compound  space group  case  functional  mean electron effective mass [electron masses]
hafnium zirconium selenide (Hf3ZrSe8)  P-42m  -  r2SCAN  0.50
In3GaSe3S  P3m1  +0.75% biaxial strain in the (0001) plane  PBE+D3(BJ)  0.08
Al4MgZnO8  F-43m  +2% biaxial strain in the (111) plane, other dimensions held  PBE  0.34
CuF4P  R-3m  -  TPSS  1.22